cubic Ag4 Bi1 Sn1 in #216, Va_{Ag}⁰ center, pure-element reservoirs, 24-atom supercell by r2SCAN+SOC (remark: doubtful: it includes the strain energy of another functional's geometry) → defect formation energy 0.4 eV
trigonal Cl6 K1 Rb2 Rh1 in #164, H_{i}⁰ center, pure-element reservoirs, 30-atom supercell by r2SCAN+D3(BJ)-ATM (remark: doubtful: it includes the strain energy of another functional's geometry) → defect formation energy 1.1 eV
La2ScAg in P4mm, neutral Ag vacancy, 32-atom cell, from the pure elements by r2SCAN+SOC (remark: doubtful: it includes the strain energy of another functional's geometry) → defect formation energy 1.2 eV
W7Mo in Im-3m, neutral W vacancy (next to 8 W), 32-atom cell, W-rich by DFT-r2SCAN (remark: doubtful) → defect formation energy 3.7 eV